{"formula": "tetragonal Mo₃Nb₂Ti", "sg": "P4/mmm, No. 123", "case": "(110) face, film thickness 6.7 Å", "xc": "r²SCAN", "mean distance to the nearest neighbour [Å]": 2.722, "distance between the film's outermost nuclei [Å]": 4.478, "shortest distance between two atoms [Å]": 2.677}
{"formula": "orthorhombic ZnBeSe₂", "sg": "Pmn2₁, No. 31", "case": "(010) face, film thickness 7.6 Å", "xc": "HSE", "mean distance to the nearest neighbour [Å]": 2.269, "distance between the film's outermost nuclei [Å]": 5.905, "shortest distance between two atoms [Å]": 2.207}
{"formula": "tetragonal Ta₄N₅", "sg": "I4/m, No. 87", "case": "(100) face, film thickness 3.4 Å", "xc": "r²SCAN", "mean distance to the nearest neighbour [Å]": 1.999, "distance between the film's outermost nuclei [Å]": 2.770, "shortest distance between two atoms [Å]": 1.887}
{"formula": "Sn2HgBi2", "sg": "P-1", "case": "(100) surface, 8.8 Å film", "xc": "GGA-PBEsol", "mean distance to the nearest neighbour [Å]": 3.073, "distance between the film's outermost nuclei [Å]": 7.581, "shortest distance between two atoms [Å]": 3.027}
{"formula": "Ni6Zn2C", "sg": "Fm-3m", "case": "(111) surface, 12.5 Å film", "xc": "r²SCAN", "mean distance to the nearest neighbour [Å]": 2.003, "distance between the film's outermost nuclei [Å]": 10.68, "shortest distance between two atoms [Å]": 1.831}
{"formula": "monoclinic HgPb₅Te₆", "sg": "C2/m, No. 12", "case": "(010) face, film thickness 13.5 Å", "xc": "r²SCAN", "mean distance to the nearest neighbour [Å]": 2.976, "distance between the film's outermost nuclei [Å]": 12.11, "shortest distance between two atoms [Å]": 2.673}
{"formula": "NiPt", "case": "(001) film, about 8 Å thick, with Co for the outermost Ni", "xc": "GGA-PBEsol", "mean distance to the nearest neighbour [Å]": 2.577, "height between the outermost atoms [Å]": 5.687, "distance from a replaced site to the nearest atom of the rest of the film [Å]": 2.566}
{"formula": "hexagonal TaBaSe₃", "sg": "P6₃/mmc, No. 194", "case": "(101̄0) face, film thickness 6.1 Å", "xc": "r²SCAN", "mean distance to the nearest neighbour [Å]": 2.744, "distance between the film's outermost nuclei [Å]": 4.263, "shortest distance between two atoms [Å]": 2.589}
{"formula": "tetragonal Cd₂OSe", "sg": "I4̄2d, No. 122", "case": "(110) face, film thickness 5.9 Å", "xc": "HSE", "mean distance to the nearest neighbour [Å]": 2.235, "distance between the film's outermost nuclei [Å]": 5.092, "shortest distance between two atoms [Å]": 2.086}
{"formula": "monoclinic ErNa₃Cl₆", "sg": "P2₁/c, No. 14", "case": "(010) face, film thickness 3.6 Å", "xc": "GGA-PBEsol", "mean distance to the nearest neighbour [Å]": 2.556, "distance between the film's outermost nuclei [Å]": 2.779, "shortest distance between two atoms [Å]": 2.507}
{"formula": "tetragonal AgPdSrSi₂", "sg": "I4̄m2, No. 119", "case": "(100) face, film thickness 8.7 Å", "xc": "r²SCAN", "mean distance to the nearest neighbour [Å]": 2.574, "distance between the film's outermost nuclei [Å]": 6.744, "shortest distance between two atoms [Å]": 2.343}
{"formula": "tetragonal Pt₈Co", "sg": "I4/mmm, No. 139", "case": "(100) face, film thickness 8.2 Å", "xc": "GGA-PBEsol", "mean distance to the nearest neighbour [Å]": 2.650, "distance between the film's outermost nuclei [Å]": 6.669, "shortest distance between two atoms [Å]": 2.608}
{"formula": "hexagonal AlNiYb", "sg": "P6̄2m, No. 189", "case": "(101̄0) face, film thickness 5.7 Å", "xc": "r²SCAN", "mean distance to the nearest neighbour [Å]": 2.594, "distance between the film's outermost nuclei [Å]": 4.862, "shortest distance between two atoms [Å]": 2.474}
{"formula": "Sc5MoN6", "sg": "C2/m", "case": "(010) surface, 9.3 Å film", "xc": "r²SCAN", "mean distance to the nearest neighbour [Å]": 2.095, "distance between the film's outermost nuclei [Å]": 7.597, "shortest distance between two atoms [Å]": 1.986}
{"formula": "RuPt4Pd3", "sg": "I4/mmm", "case": "(100) surface, 5.8 Å film", "xc": "r²SCAN", "mean distance to the nearest neighbour [Å]": 2.697, "distance between the film's outermost nuclei [Å]": 4.000, "shortest distance between two atoms [Å]": 2.655}
{"formula": "orthorhombic TaTlSe₃", "sg": "Pnma, No. 62", "case": "(001) face, film thickness 7.4 Å", "xc": "HSE", "mean distance to the nearest neighbour [Å]": 2.575, "distance between the film's outermost nuclei [Å]": 6.643, "shortest distance between two atoms [Å]": 2.364}
{"formula": "YAgAl4Ge2", "sg": "R-3m", "case": "(11-20) surface, 8.4 Å film", "xc": "r²SCAN", "mean distance to the nearest neighbour [Å]": 2.593, "distance between the film's outermost nuclei [Å]": 6.573, "shortest distance between two atoms [Å]": 2.506}
{"formula": "rhombohedral Sn₂MgAs₂", "sg": "R3̄m, No. 166", "case": "(112̄0) face, film thickness 8.1 Å", "xc": "r²SCAN", "mean distance to the nearest neighbour [Å]": 2.671, "distance between the film's outermost nuclei [Å]": 6.266, "shortest distance between two atoms [Å]": 2.640}
{"formula": "trigonal Nb₂Na₂Se₃S", "sg": "P3m1, No. 156", "case": "(112̄0) face, film thickness 8.7 Å", "xc": "r²SCAN", "mean distance to the nearest neighbour [Å]": 2.578, "distance between the film's outermost nuclei [Å]": 8.974, "shortest distance between two atoms [Å]": 2.351}
{"formula": "tetragonal Au₃Pd₄Sc", "sg": "I4/mmm, No. 139", "case": "(100) face, film thickness 6.1 Å", "xc": "r²SCAN", "mean distance to the nearest neighbour [Å]": 2.759, "distance between the film's outermost nuclei [Å]": 4.181, "shortest distance between two atoms [Å]": 2.722}
{"formula": "Co5NiAl6", "sg": "P2/m", "case": "(100) surface, 12.0 Å film", "xc": "r²SCAN", "mean distance to the nearest neighbour [Å]": 2.415, "distance between the film's outermost nuclei [Å]": 10.37, "shortest distance between two atoms [Å]": 2.358}
{"formula": "AgEuSeF", "case": "(101) thin film, ~11 Å thick, outermost Se replaced by S", "xc": "GGA-PBEsol", "mean distance to the nearest neighbour [Å]": 2.520, "height between the outermost atoms [Å]": 10.43, "distance from a replaced site to the nearest atom of the rest of the film [Å]": 2.475}
{"formula": "hexagonal Cu₃Zr", "sg": "P6₃/mmc, No. 194", "case": "(0001) face, film thickness 8.4 Å", "xc": "r²SCAN", "mean distance to the nearest neighbour [Å]": 2.572, "distance between the film's outermost nuclei [Å]": 6.233, "shortest distance between two atoms [Å]": 2.516}
{"formula": "IrMn₂", "case": "(010) thin film, ~7 Å thick, outermost Ir replaced by Co", "xc": "GGA-PBEsol", "remark": "doubtful", "mean distance to the nearest neighbour [Å]": 2.418, "height between the outermost atoms [Å]": 5.360, "distance from a replaced site to the nearest atom of the rest of the film [Å]": 2.361}